Simulation summary

PBE gives a free-standing 2D crystal of CuO₂Sn (in-plane uniaxial ε = +3%, ⊥ shortest lattice translation) (remark: doubtful) a density of states N(E) averaged over approximately E_F ± 0.2 eV of 0.313 states/eV per atom.

LDA gives HfO₆SiSn in P2, No. 3 (uniaxial strain ε = -3% along [010]) an E(ε) − E(0) of 2.005 meV atom⁻¹ and a uniaxial normal stress (compression negative) of -1.006 GPa.

PBEsol predicts that Al₂LuO₆Y in P-3m1, No. 164 has an ε_s of 16.

PBE gives LiBeAs in P63/mmc a bulk modulus B of 49 GPa.

PET-OMat-S (machine-learned potential) predicts that a free-standing 2D crystal of MoSe₃TeTi has an E_form of -0.7 eV per atom.

PBEsol gives RhPt in R-3m a lattice parameter a of 2.725 Å, a length of lattice vector c of 13.31 Å, a mass per unit volume of 17.34 g/cm³, a mean nearest-neighbor separation of 2.720 Å, a shortest center-to-vertex distance in the Pt coordination polyhedron of 2.720 Å and a largest Pt–ligand distance in the first coordination shell of 2.725 Å.

HSE06 predicts that a sheet of FeClI (remark: doubtful: this k-mesh is coarse for a metal) has a work function Φ of 5.5 eV.

r2SCAN gives Co₂Fe₂Ni₃Pt in P4mm, No. 99 a magnetic moment per atom of 1.5 μB per atom.